Calculated properties

At the RPBE level, the (111) surface of L12 TaCo3 (space group Pm-3m) shows an E_ad of H using RPBE of -0.77 eV, an E_ad of N using RPBE of -1.30 eV and a DFT-RPBE ΔΔE_ads(H − N) of 0.536 eV.

At the r2SCAN+rVV10 level, LaPtSn₂ intermetallic (space group No. 71) shows an elongation ratio of the Wulff shape of 1.17, an ECS flatness of 1.13, a fraction of the Wulff shape covered by the predominant {hkl} family of 27 %, a ⟨γ⟩_Wulff of 1.112 J/m², an energy of formation of a 5 nm nanocrystal of -0.754 eV/atom and a degree of sphericity of the equilibrium crystal habit of 0.94.

According to DFT (r2SCAN), Ca₂Al₂Te₂S₃ (space group No. 164) has a formation enthalpy of -1.5 eV/atom.

At the HSE06 with spin-orbit coupling where it matters, averaged at 300 K, over all directions level, Cu2MgSiSe3S (space group Cm) shows a HSE06 mean hole effective mass m_h* of 0.83 m_0.

At the r2SCAN, against HSE06's band edges level, substitutional Co on the Al site (Co_Al) in GaAl₇N₈ (gallium aluminum nitride) (space group No. 8) shows a donor energy level below the bottom of the conduction band of 4.08 eV, a defect acceptor level above the valence band edge of 2.46 eV, an ionisation energy of the defect's deepest level with respect to the closer band edge of 2.46 eV, a peak emission energy E_em of the defect of 2.22 eV and a classical carrier capture barrier ΔE_b of 2.26 eV.

According to r2SCAN+rVV10, MnPt₂Se₆ (manganese platinum selenide) (space group No. 12) has a total magnetic moment per atom of 0.0 μB/atom.

According to G0W0@r2SCAN, before the exciton, Sr₄Zr₃O₁₀ (strontium zirconium oxide) (space group No. 61) has a theoretical QP gap E_g (G₀W₀, no e–h interaction) of 5.93 eV.

According to r2SCAN+U+rVV10, La₄SnO₈ (lanthanum tin oxide) (space group No. 12) has a theoretical bandgap energy of 3.8 eV.

According to DFT (r2SCAN), CaAg₁₀Al₂ intermetallic (space group No. 69) has a G-modulus of 27 GPa and a Young's modulus E of 75 GPa.

At the DFT (r2SCAN) level, HfTaGe (hafnium tantalum germanide) (space group No. 139) shows a crystallographic density D_x of 13.12 g/cm3, an energy above the convex hull of competing phases of 9 meV atom⁻¹, a cohesive energy (E_coh) of 6.70 eV/atom and a Fermi-level density of states of 0.38 per eV per atom.

According to DFT (r2SCAN), the (211) facet of CaMg₁₂Cd₃Te₁₆ (calcium magnesium cadmium telluride) (space group No. 217) has a surface energy of 0.5 J/m².

According to r2SCAN+rVV10, Hg₈Zn₃NiTe₁₂ (mercury zinc nickel telluride) (space group No. 1) has a bulk modulus K of 45 GPa.

At the DFT (r2SCAN) level, the (210) surface of Co2SiO4 (space group Fd-3m) shows a surface energy of 1.3 J/m².

At the hybrid DFT (HSE06) level, CsLa₃O₅ (cesium lanthanum oxide) (space group No. 62) shows a theoretical direct band gap of 5.02 eV and a bandgap calculated with spin–orbit coupling (SOC) of 4.91 eV.

At the r2SCANh level, Cu₈Ga₇AlO₁₆ (copper gallium aluminum oxide) (space group No. 12) shows a theoretical bandgap energy of 2.3 eV.

At the DFT (r2SCAN) level, the (100) facet of Sc₂InS₄ (scandium indium sulfide) (space group No. 227) (alternative termination) shows a surface energy of 0.4 J/m².